DFT results

When a neutral hydrogen interstitial defect in MgHf4N5 (I4/m) (supercell of 30 atoms) is calculated with AM05, the density of states within about 0.4 eV of the Fermi level is 0.199 states/eV per atom.
When a cobalt-on-palladium substitution (next to 2 Au and 10 Pd) in Pd7Au (Fm-3m) (1-in-28 replacement) is calculated with DFT (r2SCAN), the density of states within about 0.4 eV of the Fermi level is 1.194 states/eV per atom, the spin polarisation near the Fermi level is -32.53 %, the net spin moment of the cell is 12.11 μB and the largest spin moment on one atom is 2.398 μB.
We ran hybrid DFT (HSE06) on a neutral Zn-on-Bi antisite in CuZnBi (F-43m) (24-atom cell) and found that its density of states within about 0.4 eV of the Fermi level is 0.289 states/eV per atom.
We ran AM05+SOC on Co2PdNi (P3m1) (remark: doubtful: the average over energy may be far from the value at the Fermi level itself, and can even change the other way) and found that its density of states within about 0.4 eV of the Fermi level is 1.158 states/eV per atom.
We ran DFT (PBEsol) on LaIr3Pt2 (P6/mmm) and found that its density of states within about 0.4 eV of the Fermi level is 0.825 states/eV per atom.
We ran DFT (PBEsol) on Ag5Al7 (Pm) and found that its density of states within about 0.4 eV of the Fermi level is 0.290 states/eV per atom.
When InCr4CoSe8 (F-43m) is calculated with DFT (PBEsol), the density of states within about 0.4 eV of the Fermi level is 0.432 states/eV per atom, the spin polarisation near the Fermi level is 75.17 % and the largest spin moment on one atom is 2.870 μB.
We ran HISS on an aluminum-on-iron substitution in Fe2Si3 (P-3m1) (1-in-18 replacement) and found that its density of states within about 0.4 eV of the Fermi level is 0.329 states/eV per atom.
We ran rSCAN on zinc blende FeN (F-43m) and found that its density of states within about 0.4 eV of the Fermi level is 0.619 states/eV per atom.
We ran r2SCAN+rVV10 on a neutral scandium-on-magnesium antisite (next to 10 Mg and 2 Sc) in Mg7Sc (I4/mmm) (supercell of 72 atoms) and found that its density of states within about 0.4 eV of the Fermi level is 0.535 states/eV per atom.
We ran hybrid DFT (HSE06) on Pt3Si (Pnma) and found that its density of states within about 0.4 eV of the Fermi level is 0.217 states/eV per atom.
We ran DFT (PBEsol) on V3SnO8 (P2) and found that its density of states within about 0.4 eV of the Fermi level is 0.438 states/eV per atom, its spin polarisation near the Fermi level is 87.81 % and its largest spin moment on one atom is 0.943 μB.
When a neutral vacant nickel site (8-fold site) in LaNi3Cu (Imma) (supercell of 30 atoms) is calculated with DFT (PBEsol), the density of states within about 0.4 eV of the Fermi level is 0.843 states/eV per atom.
We ran DFT (r2SCAN) on Sc3AsTe2 (C2/c) and found that its density of states within about 0.4 eV of the Fermi level is 0.544 states/eV per atom.
We ran hybrid DFT (HSE06) on a neutral indium-on-platinum antisite (site 2 of 3) in Y2Pt4InGa3 (P-4m2) (supercell of 30 atoms) and found that its density of states within about 0.4 eV of the Fermi level is 0.440 states/eV per atom.
We ran r2SCAN+rVV10 on a neutral Sr interstitial in SrScSb (P4/nmm) (24-atom cell) and found that its density of states within about 0.4 eV of the Fermi level is 0.930 states/eV per atom.
We ran DFT (PBEsol) on Ti4Sn2CP (P-3m1) and found that its density of states within about 0.4 eV of the Fermi level is 0.590 states/eV per atom.
When Ru substituting for Co (site 4 of 7) in Co7Ni2Cu (P3m1) (14.3% Ru) is calculated with DFT (r2SCAN), the density of states within about 0.4 eV of the Fermi level is 0.822 states/eV per atom, the spin polarisation near the Fermi level is -45.04 %, the net spin moment of the cell is 12.6 μB and the largest spin moment on one atom is 1.955 μB.
We ran hybrid DFT (HSE06) on C substituting for N (next to 6 Ta) in Ta3MoN2 (P3m1) (1 in 8) and found that its density of states within about 0.4 eV of the Fermi level is 0.401 states/eV per atom.
When Pd substituting for Ru (site 1 of 5) in Ru4Ir (P-6m2) (12.5% Pd) is calculated with MS-PBEl, the density of states within about 0.4 eV of the Fermi level is 0.875 states/eV per atom.
We ran r2SCAN+SOC on 4Hb-TaS2 (P63/mmc) and found that its density of states within about 0.4 eV of the Fermi level is 0.500 states/eV per atom.
We ran r2SCAN+rVV10 on La4Ni3Sb8 (Fmm2) and found that its density of states within about 0.4 eV of the Fermi level is 0.539 states/eV per atom.
We ran DFT (PBEsol) on Hf4Zr8Nb4CN15 (Cm) and found that its density of states within about 0.4 eV of the Fermi level is 0.361 states/eV per atom.
We ran DFT (PBEsol) on Si substituting for C in YMn2Al2C (P4/mmm) (1 in 4) and found that its density of states within about 0.4 eV of the Fermi level is 0.528 states/eV per atom, its spin polarisation near the Fermi level is -12.66 %, its net spin moment of the cell is 6.172 μB and its largest spin moment on one atom is 1.354 μB.
We ran DFT (PBEsol) on a neutral hydrogen interstitial defect in TiAu (P4/mmm) (supercell of 32 atoms) and found that its density of states within about 0.4 eV of the Fermi level is 1.145 states/eV per atom.
We ran SOGGA on Ir substituting for Co (next to 4 Al and 4 Co) in Co3Al (Fm-3m) (1 in 24) and found that its density of states within about 0.4 eV of the Fermi level is 1.195 states/eV per atom, its spin polarisation near the Fermi level is -65.24 %, its net spin moment of the cell is 32.18 μB and its largest spin moment on one atom is 1.734 μB.
We ran DFT (PBEsol) on a neutral Ba vacancy in BaAuAl2Ge (I4mm) (25-atom cell) and found that its density of states within about 0.4 eV of the Fermi level is 0.373 states/eV per atom.
We ran vdW-DF-C09 on Hf5SnSb2 (I4/mcm) and found that its density of states within about 0.4 eV of the Fermi level is 0.716 states/eV per atom.
We ran DFT (r2SCAN) on Ba3Ru2NiO9 (P-3m1) (remark: not the ground state) and found that its density of states within about 0.4 eV of the Fermi level is 0.077 states/eV per atom, its spin polarisation near the Fermi level is 19.89 % and its largest spin moment on one atom is 1.984 μB.
When neutral interstitial barium in Ba2Zn3Ga4Sn (P-4m2) (supercell of 30 atoms) is calculated with r2SCAN+SOC, the density of states within about 0.4 eV of the Fermi level is 0.277 states/eV per atom.
When C substituting for N (next to 2 Hf and 4 Sc) in Sc5Hf3N8 (R-3m) (1 in 16) is calculated with DFT (r2SCAN), the density of states within about 0.4 eV of the Fermi level is 0.174 states/eV per atom.
We ran DFT (PBEsol) on a phosphorus-on-boron substitution in LaOs2B2 (Fddd) (1-in-12 replacement) and found that its density of states within about 0.4 eV of the Fermi level is 0.373 states/eV per atom.